Formula & Symmetry & Case & Theory & Remark & Result \\
\hline
tetragonal Sr$_{2}$Au$_{4}$AlSn$_{3}$ & P-4m2 & barium dopant on a strontium site, 1 of 6 replaced & r²SCAN & - & electronic density of states near the Fermi level (within about 0.4 eV) 0.368 states/eV per atom \\
rhombohedral BaCa$_{2}$Zn$_{2}$Ga$_{2}$ & R-3m & neutral oxygen interstitial, 28 atoms per supercell & HSE12 & doubtful: the average over energy may be far from the value at the Fermi level itself, and can even change the other way & electronic density of states near the Fermi level (within about 0.4 eV) 0.339 states/eV per atom \\
tetragonal WMo$_{4}$Si$_{3}$ & I4/mcm & - & HSE & - & electronic density of states near the Fermi level (within about 0.4 eV) 0.484 states/eV per atom \\
Mg4Zn3 & R-3 & neutral Mg vacancy (next to 2 Mg and 6 Zn), 28-atom cell & GGA-PBEsol & - & electronic density of states near the Fermi level (within about 0.4 eV) 0.317 states/eV per atom \\
tetragonal PdAu$_{9}$Ag$_{2}$ & P4/mmm & neutral gold-site vacancy (site 3 of 4), 24 atoms per supercell & r²SCAN+SOC & - & electronic density of states near the Fermi level (within about 0.4 eV) 0.293 states/eV per atom \\
tetragonal Ta$_{2}$CrPd$_{9}$ & P4/mmm & - & GGA-PBEsol & - & electronic density of states near the Fermi level (within about 0.4 eV) 0.533 states/eV per atom; spin polarization near the Fermi level 47.07 %; max. atomic spin moment m$_{s}$ 3.546 Bohr magnetons \\
monoclinic Mg$_{2}$ScCu$_{9}$ & C2/m & neutral magnesium-site vacancy, 36 atoms per supercell & r²SCAN & - & electronic density of states near the Fermi level (within about 0.4 eV) 0.435 states/eV per atom \\
tetragonal Nb$_{5}$Au$_{2}$ & I4/mmm & neutral niobium antisite on the gold site, 35 atoms per supercell & HISS & - & electronic density of states near the Fermi level (within about 0.4 eV) 0.695 states/eV per atom \\
triclinic Sn$_{2}$S$_{3}$Te & P1 & chlorine dopant on a tellurium site (site 1 of 2), 1 of 4 replaced & HSE06+D3(BJ) & - & electronic density of states near the Fermi level (within about 0.4 eV) 0.157 states/eV per atom \\
Co5B2P & Fmmm & Fe substituting for Co (4-fold site), 1 in 20 & HSE & - & electronic density of states near the Fermi level (within about 0.4 eV) 0.155 states/eV per atom; spin polarization near the Fermi level 18.62 %; max. atomic spin moment m$_{s}$ 3.176 Bohr magnetons \\
MgRh2Si & Fm-3m & - & HISS & - & electronic density of states near the Fermi level (within about 0.4 eV) 0.197 states/eV per atom \\
tetragonal Ba$_{2}$MgAu$_{3}$Ge$_{4}$ & P-4m2 & gallium dopant on a germanium site (site 1 of 3), 1 of 16 replaced & r²SCAN & - & electronic density of states near the Fermi level (within about 0.4 eV) 0.361 states/eV per atom \\
tetragonal ScHfAg$_{4}$ & P4/mmm & neutral silver antisite on the scandium site, 24 atoms per supercell & rMS-RPBEl & - & electronic density of states near the Fermi level (within about 0.4 eV) 0.472 states/eV per atom \\
VPdTe$_{4}$ & - & chromium dopant on a vanadium site in a sheet, 1 of 6 replaced & HSE & - & electronic density of states near the Fermi level (within about 0.4 eV) 0.303 states/eV per atom; spin polarization near the Fermi level 6.63 %; total spin magnetic moment of the cell 8.371 Bohr magnetons; max. atomic spin moment m$_{s}$ 2.968 Bohr magnetons \\
Ru6IrAg & P4/mmm & neutral Ir vacancy, 32-atom cell & r²SCAN & - & electronic density of states near the Fermi level (within about 0.4 eV) 1.294 states/eV per atom \\
orthorhombic Mn$_{6}$B$_{2}$Si & Immm & - & r²SCAN & - & electronic density of states near the Fermi level (within about 0.4 eV) 1.023 states/eV per atom \\